Crystal & Symmetry & Method & E$_g$ (HSE06, freestanding monolayer) [eV] \\
\hline
3R-tungsten disulphide & R3m, rhombohedral & the single-layer tool (HSE06, on r2SCAN+D4's structure) & 2.31 \\